With r2SCAN, we obtain for interstitial O at the metastable form of the coincidence interface of Al-terminated θ-CuAl2(001) with Ta-terminated WC-type TaN(0001) (1.08 nm² of interface per solute atom, surface cell ratio 3:15, relative rotation 15°, residual TaN strain 0.1% / -3.7%) (remark: not checked against measurements; an idealized interface, with no sites tried inside the TaN; the clean interface may be only metastable; the host has moments that may be an artifact; the conductor would break within itself first; the fracture surfaces are metastable) a free-surface segregation energy from an interstitial site in bulk CuAl2 (negative if bound) (solute on the TaN fracture surface) of -1.60 eV.
With r2SCAN, we obtain for interstitial C at the coincidence interface of Al-terminated θ-CuAl2(001) with O-terminated α-quartz SiO2(0001) (1.08 nm² of interface per solute atom, surface cell ratio 3:5, relative rotation 15°, residual SiO2 strain 3.5% / -0.4%) (remark: not checked against measurements; an idealized interface, with no sites tried inside the SiO2; the partner has distorted; the conductor would break within itself first; the fracture surfaces are metastable; the bare oxygen-rich face may have a lower form) a free-surface segregation energy from an interstitial site in bulk CuAl2 (negative if bound) (solute on the CuAl2 fracture surface) of -0.18 eV.